Calculated properties

rev-vdW-DF2 run on CCH2CH2CCCH2CHC on Ir(111) finished: minimum adsorbate–surface C–Ir distance = 1.95 angstrom, maximum C–C bond distance in the adsorbate = 1.55 angstrom